First-principles data

## O vacancy with added F near the amorphous SiO2/amorphous InGaZnO4 interface (model 2), 3.2 Å into the amorphous InGaZnO4 from interface 1
HSE06 results
remark: one site in one model; a nearby site is lower; a lower state of another sort isn't counted; a lower structure may be missing; includes a wider rearrangement of the stack; not checked against measurements
passivation reaction energy (negative if exothermic) exchanging atoms with F2 molecules (Fermi level at mid-gap of amorphous InGaZnO4): -4.77 eV
passivation reaction energy (negative if exothermic) from HF, releasing 1/2 H2 (Fermi level at mid-gap of amorphous InGaZnO4): -1.87 eV

## missing O atom with F added, near the boundary of amorphous Al2O3 on amorphous InGaZnO4, 0.7 Å into the amorphous InGaZnO4 from interface 2
HISS results
remark: one site in one model; a lower structure may be missing; not checked against measurements
passivation reaction energy (negative if exothermic) exchanging atoms with F2 molecules (Fermi level at mid-gap of amorphous InGaZnO4): -3.90 eV
passivation reaction energy (negative if exothermic) from HF, releasing 1/2 H2 (Fermi level at mid-gap of amorphous InGaZnO4): -0.86 eV

## complex of added fluorine and a trivalent carbon center (back-bonded to three Si) near the interface in structural model 3 of SiO2-covered polar-face 4H-SiC, 0.9 Å into the 4H-SiC from interface 2, the C face, (000-1), of 4H-SiC against SiO2
HISS results
remark: one site in one model; the site was built around H, so may be tight; a lower structure may be missing; not checked against measurements
passivation reaction energy (negative if exothermic) exchanging atoms with F2 molecules (Fermi level at mid-gap of 4H-SiC): -3.18 eV
passivation reaction energy (negative if exothermic) from HF, releasing 1/2 H2 (Fermi level at mid-gap of 4H-SiC): -0.14 eV